DFT results

Neutral O in an interstitial position (O(i)) in N3NbTa2 in P6_3/mmc (cell size N_atoms = 48) was studied in r²SCAN, where its DOS within ~0.4 eV of E_F equals 0.263 states/eV per atom.
Within HSE12s, Sc2SbBi in Pbcm is found to have a DOS within ~0.4 eV of E_F of 0.169 states/eV per atom.
Within HISS, ordered Ag3In0.5Al0.5 in R-3 is found to have a DOS within ~0.4 eV of E_F of 0.225 states/eV per atom.
Within r²SCAN+SOC, Al substituting for Si (next to 10 Mo) in WMo9Ge4Si2 in P1 (1 in 4) is found to have a DOS within ~0.4 eV of E_F of 0.578 states/eV per atom.